Calculated properties

indium gallium oxide (amorphous, 1 In per 1 Ga), In atom (with a share of the trapped electrons; neighbours O at 2.17, 2.18, 2.18 and 2.24 Å; nearest metal Ga at 3.09 Å; 1.96 Å from the defect) at an O vacancy (charge 0; the missing O was bonded to 3 In and 1 Ga; nearest metals Ga at 1.5 Å, In at 2.0 Å, In at 2.4 Å, In at 2.5 Å and Ga at 3.5 Å) by r²SCAN (remark: a learned potential made the glass) => additional s electron count in the atom's sphere compared with its defect-free value 0.10
m-ZrO2, C-Ti pair (C_{O}–Ti_{Zr}), charge -2, on the O site with 4 Zr at 2.15 to 2.27 Å, atom: O with 2 Zr at 2.01 to 2.09 Å and 1 Ti at 2.30 Å, 2.3 Å from the defect by r²SCAN => net Bader charge on O in the ground state -1.28 e, Δq_Bader(O) relative to the pristine bulk 0.02 e
wurtzite AlN(0001) slab between two RuAl(110) contacts held at equal potential, 8 cation planes thick, CsCl-type RuAl strained to fit the film, abrupt single-domain model, polarized from bottom to top, with one N moved from the film's outermost layer into the electrode at the top interface, one per 83 Å², neutral cell, planes counted from the interface that the polarization points away from by r2SCAN+rVV10 (remark: not checked against measurements; the electrode is strained by up to 6.2%; an electrode reconstructed) => N(E_F) in cation plane 1 0.010 per eV per cation, N(E_F) in cation plane 2 0.00085 per eV per cation, N(E_F) in cation plane 3 9e-05 per eV per cation, N(E_F) in cation plane 4 1.5e-05 per eV per cation, N(E_F) in cation plane 5 5e-05 per eV per cation, N(E_F) in cation plane 6 0.00036 per eV per cation
am-InGaZnO4, O atom (bonded to 3 In, 1 Ga and 1 Zn; 3.91 Å from the defect) at an O vacancy (charge +2; the missing O was bonded to 2 Ga and 1 Zn; nearest metals Zn at 2.1 Å, Ga at 2.4 Å, Zn at 2.9 Å, Ga at 2.9 Å and In at 3.1 Å) by r²SCAN (remark: not checked against measurements; a learned potential made the glass; without the cell's charged background, about 0.2 eV higher per unit of positive charge; with the core hole its sign may differ) => O 1s binding energy shift in the initial-state approximation, relative to the O mean in the pristine film 0.30 eV, ΔE_B(O 1s, initial state) with respect to the same site in the defect-free cell 0.21 eV
CH3N(CH2)CH2CH2N(CH3)CH3 surface species on a NiAl(100) slab with aluminum termination by rev-vdW-DF2 => smallest bond length between C of the adsorbate and Al of the surface 2.08 Å, smallest bond length between N of the adsorbate and Al of the surface 2.10 Å, longest carbon-nitrogen bond length in the adsorbate 1.54 Å, intra-adsorbate C–C bond length 1.54 Å
initially clean Al(111) surface with Cl at a coverage of 1.2 × 10¹⁴ cm⁻², recoil ejection of Cl from the surface, outward normal impulse on an outermost chlorine atom bound to 1 surface aluminum atom, recoil energy 4.799 eV, one trajectory in a 0.83 nm² simulation cell at 0 K by r2SCAN molecular dynamics (remark: the fragment may still share charge with the slab where its flight was stopped) => normal kinetic energy of the Cl atom at 104.15 fs 1.15 eV
elementary step HCOOH* → COOH* + H* on Cl-covered Ru(0001) with 5.9 preadsorbed Cl atoms per nm², cell cross-section 1.02 nm^2 by RPBE//rev-vdW-DF2 (remark: any barrier to entering the layer is left out) => E_TS − E(gas-phase reactant) 0.80 eV
clean Ta(110) surface, Ru atom (in C14H17Ru; bonded to 7 C, and to 3 Ta of the surface) of reacted Ru(EtCp)2 (split into C14H17Ru (on Ta) and H (on Ta)), surface concentration Γ = 0.81 nm⁻² by RPBE ΔSCF on r2SCAN+rVV10 geometries (remark: its lab check passed, but had no case like this; its calibration, in a metal, may not carry over; other products may be lower; less sure for a transition metal in a compound) => Ru 3d5/2 binding energy (referenced to the Fermi level, calibrated to one measured line) 279.65 eV
alpha-quartz SiO2 (space group P3221), S on O's site next to Sn on Si's site, in its lowest form at each charge by DD-r2SCAN (remark: the supercell may bias an open shell's anisotropy; not checked against measurements) => lowest principal value of the force dipole tensor at defect charge q = +1, Fermi level at the top of the valence band (positive when it dilates the crystal) -0.3 eV, intermediate principal double-force moment of the defect (elastic dipole, positive = expansive), charge +1, Fermi level at the top of the valence band 4.9 eV, elastic dipole tensor, max. principal value (q = +1, E_F at VBM, > 0 for expansion) 11.0 eV
B1 MgO, substitutional vanadium on the Mg site, charge +1, spin 1, about D4h symmetry, nucleus: V with 6 O at 2.02 to 2.08 Å, part of the defect and with the most spin by DD-PBE0 on HSE06 geometries (remark: not checked against measurements) => ⁵¹V quadrupolar coupling constant 8.85 MHz
CH2CH* → CH2* + CH* on Rh(100) by optB88-vdW//rev-vdW-DF2 (remark: the same calculation in rev-vdW-DF2 missed its lab check) => energy barrier for the surface reaction from the adsorbed initial state 1.06 eV
the aqueous equilibrium [Ce(H2O)8]³⁺ + H2P2O7²⁻ ⇌ [Ce(H2P2O7)(H2O)7]⁺ + H2O, ligand, in any protonation state: pyrophosphate by ωB97M-V/SMD//B3LYP-D4 with 12 explicit outer waters (remark: this method missed its lab check; the method's mean absolute error on like measurements is 2.5 log units) => decadic logarithm of the complexation constant at 25 °C 4.3, standard-state reaction Gibbs free energy (25 °C) -24.5 kJ/mol
BN (space group F-43m), B-on-N antisite (B_{N}), N↑ − N↓ equivalent to 1 μB at q = -1 and 0 μB at q = -2 by DD-r2SCAN + one-dimensional multiphonon theory with HSE06 coupling (remark: such values missed their lab check badly, and real capture can be far faster) => direct NMP electron capture cross section, 300 K, charge state -1 1.7e-22 cm²
wurtzite GaN (space group P63mc), S-vacancy pair (S_{N}–Va_{N}), N↑ − N↓ equivalent to 0 μB at q = +2 and 1 μB at q = +1 by DD-r2SCAN (remark: the pair isn't bound at some charges; such values missed their lab check) => spectral width of the emission at T = 0 K (h⁺ capture, initial q = +1) 0.39 eV
amorphous In-Zn oxide (In:Zn = 2:1), Zn atom (bonded to 4 O; 3.76 Å from the defect) at an O vacancy with one H 2.5 Å away (charge -1; as H on metal; the missing O was bonded to 4 In; the metals nearest to the vacant site are In at 1.6 Å, In at 1.9 Å, In at 2.4 Å, In at 2.6 Å and Zn at 3.6 Å) by r²SCAN (remark: such values missed their lab check; a learned potential made the glass; it may ionize in a larger cell; metals trap two of the electrons, and in HSE06 such forms are almost never as stable as charge +1) => ⁶⁷Zn quadrupole coupling C_Q (eQV_zz/h) 24.5 MHz, asymmetry parameter of the nuclear quadrupole interaction 0.15
N replacing O near the interface of an amorphous HfO2 layer on amorphous In3GaZn2O8, distance to interface 1 = 0.5 Å, in a-HfO2, nearest neighbors 2 × Hf, 1 × In, 1 × Zn by HSE06 (remark: one site in one model; a metastable level; not converged with the cell's size; this method missed its lab check) => (+2/-1) charge transition level above the VBM of amorphous In3GaZn2O8 1.32 eV
Cu (space group Fm-3m), Bi solute atom at the (100) surface, stepped (9 -1 1) surface without reconstruction, 11.4 Å terraces, steps parallel to [011], one step-edge Cu replaced by Bi every 7.6 Å along the step by PBEsol (remark: converged only to about 0.04 eV) => ΔΦ relative to the clean surface -0.09 eV
ScAl7N8 (space group Cm), vanadium (V, which isn't a vacancy) on Al's site, an ordered alloy, on the 2a site with 4 N neighbours at a mean 1.91 Å by r2SCAN with HSE06 band edges (remark: less sure for a partly filled d or f shell; a charge may not be stable; the host's gap may be too narrow; this method missed its lab check) => (2−/−) thermodynamic transition level above the valence band edge 5.15 eV, (2−/−) thermodynamic transition level below the conduction band edge 0.20 eV
a-Al2O3/1L-WSe2 heterostructure, O atom (bonded to 1 H at 0.97 Å and 2 Al at 1.78 to 2.04 Å; 0.0 Å from the defect's centre; 1.7 Å into the amorphous Al2O3 from the interface) at an O dangling bond (backed by one Al) (charge -1; 1.7 Å into the amorphous Al2O3 from the interface) in a stack by r2SCAN ΔSCF on HSE06+D3(BJ) geometries (remark: atoms' shifts narrowly missed their lab check; one small model of the interface; includes a wider rearrangement of the stack; a bond of the stack has broken; the defect has rebonded away from its first site) => change in the same atom's O 1s binding energy on introducing the defect 0.36 eV
otherwise H-covered 4H-SiC(000-1) with bilayer steps, reaction H(g) + CH3* → CH4(g) (abstraction by a radical) at a surface Si atom at a step's edge, a neighbouring Si bears H, 2.62 nm² cell by transition-state theory on ωB97M-V//r2SCAN+rVV10 with a CCSD(T) cluster correction (remark: r2SCAN+rVV10 missed its lab check on barriers) => log10(rate/s⁻¹) per free site from the gas at 1 Torr, 1100 °C 1.5, log10(rate/s⁻¹) per free site from the gas at 1 Torr, 1350 °C 2.2, log10(rate/s⁻¹) per free site from the gas at 1 Torr, 1600 °C 2.6
gaseous XeF3, name: xenon trifluoride by binary-encounter-Bethe (BEB) theory on G0W0 levels//ωB97X-D3(BJ) (remark: this method missed its lab check) => peak value of the total electron ionisation cross-section Q_ion 8.11 Å²
baddeleyite-type HfO2, C-Sc pair (C_{O}–Sc_{Hf}), charge 0, spin 1/2, on the O site with 3 Hf at a mean 2.08 Å, about C1 symmetry, nucleus: O with 3 Hf at 2.04 to 2.11 Å, 2.73 Å from the atom with the most spin by HSE06 => principal component of A(¹⁷O) with the smallest absolute value -6.50 MHz, intermediate-magnitude principal value of the ¹⁷O hyperfine tensor -6.68 MHz, largest-magnitude principal value of the ¹⁷O hyperfine tensor -25.2 MHz, core-polarization contribution to the ¹⁷O isotropic hyperfine coupling constant 4.96 MHz
threefold-coordinated Si atom bonded to two O and one Si near the interface of SiO2 on Si0.75Ge0.25(110) strained to the in-plane lattice constant of Si, 1.4 Å into the amorphous SiO2 from interface 1, total charge 0, reaction: Si• + H2S → Si-SH + H by HSE06 (remark: one path at one site in one model; the bonds that change differ from those named; the released atom ends up bonded, not free; an end point may not be fully relaxed; not checked against measurements) => final-state energy relative to the isolated neutral dangling bond and gas-phase H2S -0.47 eV
an extra Ir atom in amorphous GeSe2, charge +1, Fermi level at mid-gap, mean over cells' lowest sites by HSE06 on r2SCAN geometries (remark: not checked against measurements; a learned potential made the glass; the guest binds to a flaw of the glass in some cells) => solution energy relative to a free iridium atom -7.21 eV
GaAl3P4 (space group P-43m), Rh on Al's site, an ordered alloy by DD-RSH-CAM => 0–0 transition energy for electron capture starting from charge state 0 1.26 eV, relaxation energy E_rel (electron capture, initial charge 0) 0.28 eV, mean phonon energy ħω for electron capture at q = 0 35 meV, HR factor S, lower limit (e⁻ capture, charge state 0) 7.9, classical barrier for nonradiative electron capture in the 0 charge state 0.86 eV, emission peak energy for radiative electron capture in charge state 0 0.98 eV
Re_4 adsorbed on pristine rutile TiO2(110), most stable 3D or vertical isomer by r2SCAN+rVV10 (remark: depends on the slab's thickness) => minimum intra-cluster Re-Re bond length 2.29 Å, shortest bond length to surface O 2.01 Å, Q_Bader of the cluster 1.79 e, m_s of the cluster (Hirshfeld, net) 2.6 Bohr magnetons, E_adh (vs. isolated cluster at its as-adsorbed geometry, positive if bound) 9.65 eV
isolated Zr atom on TiN(111) capped with a complete layer of O on the lattice sites of the next N layer by transition-state theory on RPBE with r2SCAN+rVV10's prefactor (remark: the same calculation in r2SCAN+rVV10 missed its lab check on barriers; an idealized termination) => jump rate per path along the easiest diffusion direction at 25 °C 1e-06 s⁻¹, jump rate per path along the easiest diffusion direction at 100 °C 0.0059 s⁻¹, jump rate per path along the easiest diffusion direction at 250 °C 120 s⁻¹, jump rate per path along the easiest diffusion direction at 400 °C 27000 s⁻¹
wurtzite CdS (P6₃mc) with an Ga-for-Cd substitution of 6.25%, 1.2×10²¹ per cm³, neutral dopants in a periodic supercell, lattice constants fixed at the undoped r2SCAN+rVV10 values, without SOC by r²SCAN (remark: the same calculation in HSE06 missed its lab check) => optical effective mass along the c axis (undoped host, rigid bands, same electron concentration) 0.487 m_e, optical effective mass for E ⊥ c (pure host, rigid bands, equal electron count) 0.519 m_e
the transition state for diffusion of P into the Si-terminated TaSi2(10-12) surface, 1.0 P atoms/nm², between its most stable site on the surface and that up to 2.15 Å deep by rev-vdW-DF2 => Δr_max (host atoms) 1.60 Å, strain energy in the host matrix 4.91 eV
the reaction Si3H8* → SiH3SiH2SiH2* + H* on Si-terminated C54-TiSi2(111) precovered with 4.4 CH3CH(CH3)O per nm², 1.36 nm² cell by rev-vdW-DF2 (remark: this method missed its lab check on clean surfaces' barriers; the layer has a lower arrangement that the search missed; the saddle has no imaginary mode on a rigid slab; the surface itself rearranges; counts from the reactant's rearranged layer; the top may be too high, as its layer is in a higher form than the reactant's; the search may have missed a lower arrangement of the layer; the barrier may be too low, as DFT didn't follow the whole path; it binds differently on the clean surface) => ΔE_TS relative to the clean surface (gas-phase reference for both) 2.30 eV
a-In–Ga–Zn–O with cation ratio In:Ga:Zn = 4:1:1, Ga atom (bonded to 4 O; 3.98 Å from the defect) at an O vacancy (charge 0; the missing O was bonded to 2 In, 1 Ga and 1 Zn; nearest metals Zn at 1.7 Å, Ga at 1.7 Å, In at 2.4 Å, In at 2.4 Å and Ga at 3.3 Å) by r²SCAN (remark: such values missed their lab check; a learned potential made the glass) => quadrupole interaction constant C_Q of the ⁷¹Ga nucleus 9.5 MHz, asymmetry parameter of the nuclear quadrupole interaction 0.78
GeH(OH)2-GeH3 germanium cluster model with its Ge-Ge bond oxidized by H2O2 and HF in aqueous solution, multi-step oxidation pathway, 3 extra explicit waters, 1 mol L⁻¹ pre-associated etchant by ωB97M-V/SMD//B3LYP-D4 (remark: this method missed its lab check) => Gibbs energy change ΔG for forming the prereaction complex from the separated reactants at 25 °C 19.8 kJ/mol, G(TS1) − G(separated reactants) for Ge–O bond formation with H transfer at 25 °C 112.2 kJ/mol, ΔG(INT1, adduct) at 25 °C relative to separated reactants 40.6 kJ/mol, ΔG_TS2 relative to the free reactants (Ge-F bond forming, T = 25 °C) 88.6 kJ/mol, ΔG of the second intermediate vs. separated reactants (adduct, 25 °C) 72.9 kJ/mol, Gibbs energy of the third transition state relative to the separated reactants (Ge-O forms, Ge-Ge breaks, O-O breaks and 2 H transfers, 25 °C) 116.0 kJ/mol